Simulation summary

crystal; space group; system; method; remark; classical capture barrier from the configuration-coordinate curves (electron capture at charge +1) [eV]
diamond cubic Si; Fd-3m; Ga on Si's site next to S on Si's site, net spin 0 μB at charge +1 and 1 μB at charge 0; hybrid DFT (HSE06); "from an extrapolated curve; such barriers missed their lab check, and real ones can be far lower"; 0.14